First-principles data

r2SCAN meta-GGA gives NiCuZn in Imm2, orthorhombic an unscreened plasma energy of the conduction electrons of 6.60 eV, a minimum principal-axis bare plasma energy ħω_p,min of 5.62 eV, a lowest volume plasmon energy Ep of 11.43 eV, a Q_LSP (−ε′/ε″) at 633 nm of 0.54, a solar absorptivity of the opaque material of 32 % and a visible light transmittance of a 10 nm film of 28 %.

r2SCAN meta-GGA gives Pd2InSi in P2_1/c, monoclinic an unscreened plasma energy of the conduction electrons of 3.82 eV, a minimum principal-axis bare plasma energy ħω_p,min of 3.26 eV, a lowest volume plasmon energy Ep of 14.52 eV, a Q_LSP (−ε′/ε″) at 633 nm of 0.19, a solar absorptivity of the opaque material of 41 % and a visible light transmittance of a 10 nm film of 24 %.

r2SCAN meta-GGA predicts that SrCuZn in P-6m2, hexagonal has an unscreened plasma energy of the conduction electrons of 5.78 eV, a minimum principal-axis bare plasma energy ħω_p,min of 4.72 eV, a lowest volume plasmon energy Ep of 7.14 eV, a Q_LSP (−ε′/ε″) at 633 nm of 1.3, a solar absorptivity of the opaque material of 29 % and a visible light transmittance of a 10 nm film of 44 %.

r2SCAN meta-GGA gives Ca2Pt5P2 in P4/mmm an unscreened plasma energy of the conduction electrons of 2.75 eV, a minimum principal-axis bare plasma energy ħω_p,min of 2.62 eV, a lowest volume plasmon energy Ep of 13.97 eV, a Q_LSP (−ε′/ε″) at 633 nm of 0.25, a solar absorptivity of the opaque material of 39 % and a visible light transmittance of a 10 nm film of 19 %.

r2SCAN meta-GGA predicts that CaCuIn3 in I4mm, tetragonal has an unscreened plasma energy of the conduction electrons of 5.96 eV, a minimum principal-axis bare plasma energy ħω_p,min of 5.53 eV, a lowest volume plasmon energy Ep of 11.43 eV, a Q_LSP (−ε′/ε″) at 633 nm of 0.21, a solar absorptivity of the opaque material of 37 % and a visible light transmittance of a 10 nm film of 18 %.

r2SCAN meta-GGA predicts that Ca3Au2Zn in P4/mmm, tetragonal has an unscreened plasma energy of the conduction electrons of 6.26 eV, a lowest volume plasmon energy Ep of 10.86 eV, a Q_LSP (−ε′/ε″) at 633 nm of 1.9, a solar absorptivity of the opaque material of 28 %, a visible light transmittance of a 10 nm film of 62 % and a width of the hyperbolic frequency range of 0.00 eV.

r2SCAN meta-GGA gives La3Ru3Zn8 in Immm, orthorhombic an unscreened plasma energy of the conduction electrons of 3.30 eV, a minimum principal-axis bare plasma energy ħω_p,min of 2.56 eV, a lowest volume plasmon energy Ep of 12.78 eV, a Q_LSP (−ε′/ε″) at 633 nm of 0.38, a solar absorptivity of the opaque material of 37 % and a visible light transmittance of a 10 nm film of 24 %.

r2SCAN meta-GGA predicts that Ti2VNi in P4/mmm, tetragonal has an unscreened plasma energy of the conduction electrons of 2.99 eV, a minimum principal-axis bare plasma energy ħω_p,min of 2.76 eV, a lowest volume plasmon energy Ep of 15.61 eV, a Q_LSP (−ε′/ε″) at 633 nm of 0.19, a solar absorptivity of the opaque material of 40 % and a visible light transmittance of a 10 nm film of 27 %.